a-InGaZnO4 obtained at a quenching rate of 270 K ps⁻¹, Ga atom (bonded to 4 O; 3.90 Å from the defect) at interstitial H (charge -1; as a hydroxyl; nearest metals In at 2.6 Å, In at 2.7 Å, Ga at 2.8 Å, In at 2.8 Å and In at 3.0 Å) by r2SCAN (remark: such values missed their lab check; a learned potential made the glass; metals trap two of the electrons, and in HSE06 such forms are almost never as stable as charge +1; includes a lasting rearrangement of the glass) -> quadrupole coupling C_Q of ⁷¹Ga 14.8 MHz, field-gradient asymmetry η 0.09